Computed values

| crystal | case | method | r(Ta-H) [Å] | r(Ta-Cl) (center to ligand) [Å] | bond angle ∠(Cl–Ta–Cl) [°] | Cl–Ta–H angle [°] |
|---|---|---|---|---|---|---|
| gaseous TaHCl2 | name: dichlorohydridotantalum | ωB97X-D3(BJ) | 1.760 | 2.280 | 140 | 110 |